Calculated properties

| Compound | Space group | Case | Theory | Result |
|---|---|---|---|---|
| Ir3Si7 (iridium silicide) | Im-3m, #229 | 193Ir nuclear gamma resonance (NGR) spectrum | DFT (r2SCAN) | Mössbauer quadrupole splitting of iridium -0.16 mm/s; EFG Vzz (Ir) -1.03 ×10²¹ V/m²; η of the EFG at Ir 0.00 |
| Y3Mg3PtAu2 intermetallic | P-62m, #189 | 197Au nuclear gamma resonance (NGR) spectrum | DFT (r2SCAN) | Mössbauer quadrupole splitting of gold 1.13 mm/s; EFG Vzz (Au) 10.7 ×10²¹ V/m²; η of the EFG at Au 0.00 |
| Pd3Au2Sb2 (palladium gold antimonide) | C2/m, #12 | 197Au nuclear gamma resonance (NGR) spectrum | DFT (r2SCAN) | Mössbauer quadrupole splitting of gold -0.96 mm/s; EFG Vzz (Au) -8.68 ×10²¹ V/m²; η of the EFG at Au 0.53 |
| VNiRuIr intermetallic | Pmmm, #47 | 193Ir nuclear gamma resonance (NGR) spectrum | DFT (r2SCAN) | Mössbauer quadrupole splitting of iridium 1.90 mm/s; EFG Vzz (Ir) 12.3 ×10²¹ V/m²; η of the EFG at Ir 0.18 |
| Ba2Au4Ge5 | Fmmm | 197Au Mössbauer spectrum | DFT (r2SCAN) | Mössbauer quadrupole splitting of gold -1.60 mm/s; EFG Vzz (Au) -13.6 ×10²¹ V/m²; η of the EFG at Au 0.83 |
| MnAu6Zn8 intermetallic | R-3, #148 | 197Au nuclear gamma resonance (NGR) spectrum | DFT (r2SCAN) | Mössbauer quadrupole splitting of gold -0.84 mm/s; EFG Vzz (Au) -7.77 ×10²¹ V/m²; η of the EFG at Au 0.38 |
| La3Mg3Ir2In | P-62m | 193Ir Mössbauer spectrum | DFT (r2SCAN) | Mössbauer quadrupole splitting of iridium 2.96 mm/s; EFG Vzz (Ir) 19.2 ×10²¹ V/m²; η of the EFG at Ir 0.00 |
| SrAuSi2 | P21/m | 197Au Mössbauer spectrum | DFT (r2SCAN) | Mössbauer quadrupole splitting of gold 1.82 mm/s; EFG Vzz (Au) 15.9 ×10²¹ V/m²; η of the EFG at Au 0.71 |